Simulation summary

With r²SCAN, we obtain for GaIn4As2P3 (No. 119) a harmonic mean of the directional hole effective masses of 0.124 m₀.
With PBE+D3(BJ), we obtain for Ga4SnTe7 (No. 164) a calculated band-gap energy of 0.00 eV.
Calculations on Ti2CaBaO6 (No. 123) (P4/mmm order with 67% unlike pairs) with GGA-PBEsol yield a relative energy E_rel (reference: Fm-3m ordering) of -6.762 meV per atom.
Calculations on W6TaTi (No. 47) (-0.8% biaxial strain in the (001) plane) with r²SCAN yield a calculated band-gap energy of 0.00 eV.